First-principles data

Q: What does HISS give for an O vacancy near the interface of m-ZrO2(001) on a-SiO2 (1.8 Å into monoclinic ZrO2 from interface 2, site bonded to 3 Zr) (remark: one site in one model; one charge is only metastable; the same calculation in HSE06 missed its lab check)?
A: The transition level above valence band of monoclinic ZrO2 (-1/-2) is 6.10 eV.